Computed values

Calculations on ReNb10InSr8Tl4O40 in P4/m with r2SCAN yield a mass per unit volume of 5.99 g/cc, an E_hull (compound itself excluded from the hull) of 32 meV atom⁻¹ and a cohesive energy per atom of 6.07 eV atom⁻¹.
With r2SCAN, we obtain for Ag14Pt8F in P3m1 a mass per unit volume of 13.97 g/cc, an E_hull (compound itself excluded from the hull) of 14 meV atom⁻¹, a cohesive energy per atom of 3.92 eV atom⁻¹ and a N(EF) of 0.34 per eV per atom.
Calculations on Al35EuON35 in P3m1 with r2SCAN yield a mass per unit volume of 3.48 g/cc, an E_hull (compound itself excluded from the hull) of 54 meV atom⁻¹ and a cohesive energy per atom of 5.76 eV atom⁻¹.
Calculations on W6LaN9 in P-62m with r2SCAN yield a mass per unit volume of 11.70 g/cc, a cohesive energy per atom of 6.72 eV atom⁻¹ and a N(EF) of 0.136 per eV per atom.